DFT results

MgIn2F4 in I4/mmm; HSE06, on the structure from r2SCAN, of the electrons alone, at long wavelengths; birefringence at the HSE06 level: 0.091; HSE06 refractive index: 1.963